Calculations on orthorhombic Na₂PtSe₂ [#36] (uniaxially strained by +2.4% along [010]) with PET-MAD-S 1.6 (machine-learned potential) (remark: without LO-TO splitting) yield a top zone-centre optical mode of 227 1/cm.

With r2SCAN+rVV10, we obtain for orthorhombic CdPb₃SSe₃ [#44] (biaxial ε_∥ = +0.5%, (001) plane) (remark: without LO-TO splitting) a top zone-centre optical mode of 220 1/cm.